{"compound": "hydroxylated α-Al2O3(0001), with 15.3 bridging OH per nm²", "system": "surface O atom (bonded to 2 Al, and to Zr of the adsorbate; level with the adsorbate-free surface's top heavy atom; one of 2 alike) beside the adsorbed product of the step O-H* + O-ZrCl3* → (O)2ZrCl2* + HCl (earlier: ZrCl4 binds at O-H and loses Cl as HCl), coverage 0.73 per nm²", "method": "r2SCAN+rVV10", "remark": "the product may have lower forms", "min. O-Al bond distance [Å]": 1.84, "longest O–Al bond length [Å]": 1.90, "bond length between surface O and adsorbate Zr [Å]": 1.93}